Calculated properties

ClKO4 [I4_1/a, no. 88]
functional: PBE0
computed band gap: 8.48 eV
expt.: ClKO4 (Pnma): band gap 6.0 eV (approximate value)

BLiN4Si2 [Pc, no. 7]
functional: DFT (r2SCAN)
computed band gap: 5.05 eV

Cl4CsLi3 [I-4m2, no. 119]
functional: hybrid DFT (HSE06)
computed band gap: 6.99 eV

Cs2Se2 [Pbam]
functional: r2SCAN+rVV10
computed band gap: 1.60 eV

LiMn4O8 [I4_1/a, no. 88]
functional: r2SCAN+U
computed band gap: 0.00 eV

NiS2 [Pnnm]
functional: HSE06+D3
computed band gap: 1.79 eV
expt.: NiS2 (vaesite, Pa-3): band gap 0.27 eV (300 K, approximate value)

Ni2O4Zn [Imma, no. 74]
functional: r2SCAN+U
computed band gap: 0.52 eV

Ag2C2KNaO6 [Cm, no. 8]
functional: hybrid DFT (HSE06)
computed band gap: 2.91 eV